| crystal | symmetry | case | method | remark | calculated band gap [eV] | observed |
|---|---|---|---|---|---|---|
| Tl3SCl | C2/m, #12 | - | DFT-LDA | doubtful: the gap is so narrow that the bands may be crossed or inverted | 0.12 | - |
| CeCuGe | P63/mmc | +0.8% biaxial strain in the (0001) plane | HSE06 hybrid DFT | - | 0.00 | - |
| Ta2O5 | Pmmn, #59 | uniaxial strain ε = -3% along [010] | GAM | - | 2.98 | unstrained Ta2O5 (phase not stated): band gap 4.0 eV (approximate) |
| RbK2ReO4 | I-4, #82 | external pressure of 5 GPa | HSE06 hybrid DFT | - | 3.66 | - |